Within DFT-r2SCAN, an O atom (bonded to 1 In and 2 Ga; 3.03 Å from the defect) at an O vacancy (charge 0; the missing O was bonded to 1 In and 2 Ga; nearest metals Ga at 1.5 Å, Ga at 1.7 Å, In at 2.2 Å, Ga at 3.5 Å and Ga at 3.6 Å) in amorphous In-Ga-O with In:Ga = 1:5 (remark: such values missed their lab check; a learned potential made the glass) is found to have a ¹⁷O quadrupole coupling constant (C_Q) of 4.47 MHz and an electric field gradient asymmetry parameter of 0.60.
Within DFT-r2SCAN, an O atom (bonded to 3 In and 1 Ga; 3.03 Å from the defect) at an O vacancy (charge 0; the missing O was bonded to 4 In; nearest metals In at 1.7 Å, In at 2.3 Å, In at 2.6 Å, In at 2.7 Å and Ga at 2.9 Å) in amorphous In-Ga oxide (In:Ga = 3:1) (remark: such values missed their lab check; a learned potential made the glass; it may ionize in a larger cell) is found to have a ¹⁷O quadrupole coupling constant (C_Q) of 1.83 MHz and an electric field gradient asymmetry parameter of 0.49.
An O atom (bonded to 1 In and 2 Ga at 1.92 to 2.04 Å) in amorphous InGaZnO_x (In/Ga/Zn molar ratio 1/4/1) (defect-free quenched configuration #6) was studied in r2SCAN with semicore states (remark: such values missed their lab check; a learned potential made the glass), where its ¹⁷O quadrupole coupling constant (C_Q) equals 4.22 MHz.
Within HSE06 on r2SCAN geometries, an O atom (bonded to 1 In, 1 Ga and 2 Zn; 3.30 Å from the defect) at an O vacancy (charge 0; the missing O was bonded to 3 In and 1 Zn; nearest metals Zn at 1.5 Å, In at 2.1 Å, In at 2.1 Å, In at 2.6 Å and In at 3.5 Å) in amorphous InGaZnO_x (In/Ga/Zn molar ratio 2/1/1) (remark: such values missed their lab check; a learned potential made the glass; it may ionize in a larger cell) is found to have a ¹⁷O quadrupole coupling constant (C_Q) of 3.06 MHz.
An O atom (bonded to 1 In, 1 Ga and 2 Zn; 2.93 Å from the defect) at an O vacancy (charge 0; the missing O was bonded to 1 In and 2 Ga; nearest metals Ga at 1.6 Å, Ga at 1.8 Å, In at 2.5 Å, Ga at 3.0 Å and Zn at 3.2 Å) in amorphous InGaZnO_x (In/Ga/Zn molar ratio 1/3/2) was studied in HSE06 on r2SCAN geometries (remark: such values missed their lab check; a learned potential made the glass; the sign means little, as η is near 1), where its ¹⁷O quadrupole coupling constant (C_Q) equals -2.25 MHz.
Within HSE06 on r2SCAN geometries, an O atom (bonded to 2 Ga and 2 Zn; 3.57 Å from the defect) at an O vacancy holding two H (charge +2; as one H on metal and a hydroxyl; the missing O was bonded to 2 Ga and 1 Zn; nearest metals Ga at 1.5 Å, Zn at 2.4 Å, Ga at 2.5 Å, Zn at 3.1 Å and Zn at 3.3 Å) in amorphous Ga-Zn-O with Ga:Zn = 1:1 (remark: such values missed their lab check; a learned potential made the glass) is found to have a ¹⁷O quadrupole coupling constant (C_Q) of 2.53 MHz.
An O atom (bonded to 1 Ga and 2 Zn; to 1 Ga and 3 Zn without the defect; 3.67 Å from the defect) at interstitial H (charge +1; as a hydroxyl; nearest metals Zn at 2.4 Å, Zn at 2.4 Å, Zn at 2.5 Å, Zn at 2.6 Å and Zn at 2.8 Å) in amorphous Ga-Zn-O with Ga:Zn = 1:5 was studied in HSE06 on r2SCAN geometries (remark: such values missed their lab check; a learned potential made the glass; includes a lasting rearrangement of the glass; the sign means little, as η is near 1), where its ¹⁷O quadrupole coupling constant (C_Q) equals -4.15 MHz.
Within HSE06 on r2SCAN geometries, an O atom (bonded to 1 In, 2 Ga and 1 Zn; 3.01 Å from the defect) at an O vacancy (charge +2; the missing O was bonded to 1 In, 1 Ga and 1 Zn; nearest metals Ga at 1.9 Å, Zn at 2.1 Å, In at 3.0 Å, In at 3.1 Å and In at 3.4 Å) in amorphous InGaZnO_x (In/Ga/Zn molar ratio 1/2/1) (remark: such values missed their lab check; a learned potential made the glass; the structure isn't a minimum in HSE06; includes a lasting rearrangement of the glass; the sign means little, as η is near 1) is found to have a ¹⁷O quadrupole coupling constant (C_Q) of -2.96 MHz.